Computed values

When a S substitutional on Si in 4H-SiC (4H polytype, charge -1, spin 1/2, on the quasi-cubic site of Si, about Cs symmetry) is calculated with HSE06, the net spin on all the C atoms is 0.66 electrons, the net spin on all the S atoms is 0.14 electrons and the net spin on all the Si atoms is 0.20 electrons. When the Mg–vacancy pair in cubic diamond (C) (charge -3, spin 1/2, about Ci symmetry) is calculated with r2SCAN on HSE06 geometries, the net spin on all the C atoms is 0.97 electrons and the net spin on all the Mg atoms is 0.03 electrons. When C on O's site next to S on O's site in alpha-quartz SiO2 (P3221) (charge +1, spin 1/2, about C1 symmetry) is calculated with PBEsol on HSE06 geometries, the net spin on all the C atoms is 0.66 electrons, the net spin on all the O atoms is 0.13 electrons, the net spin on all the S atoms is 0.13 electrons and the net spin on all the Si atoms is 0.08 electrons. When a complex of a Ti substitutional on Hf and a C substitutional on O in ordered Hf0.5Zr0.5O2 (Pc, #7) (polar orthorhombic phase, Hf and Zr in alternate (001) planes, charge +1, spin 1/2, on the O site with 2 Hf and 1 Zr at a mean 2.11 Å, about C1 symmetry) is calculated with r2SCAN on HSE06 geometries (remark: this charge is never the stable one), the net spin on all the C atoms is 0.60 electrons, the net spin on all the Hf atoms is 0.06 electrons, the net spin on all the O atoms is 0.27 electrons, the net spin on all the Ti atoms is -0.03 electrons and the net spin on all the Zr atoms is 0.10 electrons. When a complex of a Ca substitutional on Hf and a C substitutional on O in monoclinic HfO2 (P21/c, #14) (charge -1, spin 1/2, on the O site with 3 Hf at a mean 2.08 Å, about C1 symmetry) is calculated with DD-PBE0 on HSE06 geometries, the net spin on all the C atoms is 0.71 electrons, the net spin on all the Ca atoms is 0.00 electrons, the net spin on all the Hf atoms is 0.07 electrons and the net spin on all the O atoms is 0.21 electrons.